Formula; Case; Theory; Remark; Closest O···Hf contact, O of the molecule to Hf of the surface [Å]; z(Ru, precursor) − z(top heavy atom, undisturbed layer) [Å]; net charge of the adsorbed molecule by Bader charge analysis [e]
adsorbate-free amorphous HfO2; "tricarbonyl(trimethylenemethane)ruthenium adsorbed on a full inhibitor layer of aniline (bound by aniline → C6H6N* + H*; 1.7 per nm²), lateral cell area: 1.19 nm²"; r2SCAN+rVV10; one patch of a glass that a learned potential made; 3.33; 0.0; -0.02